Computed values

Q: What does transition-state theory on rev-vdW-DF2//r2SCAN+rVV10 (no better than guessing on published processes) give for the initial uptake of bis(cyclopentadienyl)dihydridomolybdenum after the inhibitor acetylacetone (enol) (100 Pa; a layer with a one-molecule gap in each cell wherever it stays) on TiN(100) (bare) versus OH-terminated a-SiO₂ at 4.1 per nm² (partial pressure of the precursor: 10 Pa) (remark: this method missed its lab check on sticking probabilities; first steps on ideal surfaces, not a film's selectivity; one patch of a glass that a learned potential made; the limits are for a further step that takes 1 s or no time; the slab has a lower form; this approach missed its lab check on selectivity; uptake on SiO2 may be too high; uptake on TiN(100) may be too low)?
A: The log₁₀ of uptake rate on TiN(100) over SiO₂ (lower limit, 150 °C) is -42.0, the log₁₀ of uptake rate on TiN(100) over SiO₂ (lower limit, 250 °C) is -34.1, the log₁₀ of uptake rate on TiN(100) over SiO₂ (lower limit, 350 °C) is -26.6, the upper limit of log10 of the uptake rate on TiN(100) over that on SiO₂ at 150 °C is -31.0, the upper limit of log10 of the uptake rate on TiN(100) over that on SiO₂ at 250 °C is -25.2 and the upper limit of log10 of the uptake rate on TiN(100) over that on SiO₂ at 350 °C is -21.2.